Calculated properties

[LDA] TaPd3(30-31) surface (#194): work function = 5.18 eV
[r2SCAN] ZrRuAs(10-11) surface (#189): surface energy per unit area = 1.70 J m-2
[r2SCAN] FeWN2 (P63/mmc): density = 11.35 g/cm^3, formation energy with respect to competing phases = 78 meV per atom, cohesive energy of the solid = 5.88 eV/atom, electronic density of states at the Fermi level N(EF) = 0.22 per eV per atom
[r2SCAN] β-VTeO4 (P21/c): bulk elastic modulus = 37 GPa
[r²SCAN+rVV10] Li2FeO4(111) surface (#227) (remark: a learned potential puts a cut that couldn't be used 0.43 J/m² lower): ionization potential (semilocal DFT) = 4.72 eV, semi-local DFT electron affinity (EA) = 3.65 eV
[r2SCAN] CaDyScO4 (#62) (remark: 4f moments left out): net magnetization = 0.00 μB/atom
[r2SCAN] CaTi4Sn3O12 (I4mm): rigidity modulus = 50 GPa, E = 126 GPa
[r2SCAN] Li2NiZnSb2(101) surface (#122): Ead (intact H2, r2SCAN) = -0.50 eV
[r²SCAN+rVV10] Ac5Sc2Nb3Te5 (#139): density = 7.59 g/cm^3, formation energy with respect to competing phases = 63 meV per atom, cohesive energy of the solid = 5.12 eV/atom, electronic density of states at the Fermi level N(EF) = 0.76 per eV per atom
[r²SCAN+U] Ni17Rh2O20 (#1): rigidity modulus = 100 GPa, E = 257 GPa
[r2SCAN] Sc2Ti3B2C4 (#194): rigidity modulus = 158 GPa, E = 379 GPa
[r2SCAN] BaCu5Si3(010) surface (#63): surface energy per unit area = 1.07 J m-2